DFT results

SrCaLa₂Au in P4/mmm, tetragonal, cell parameters taken from SrCaLa₂Rh | optB86b-vdW | N(E) within ~0.2 eV of EF 1.452 states/eV per atom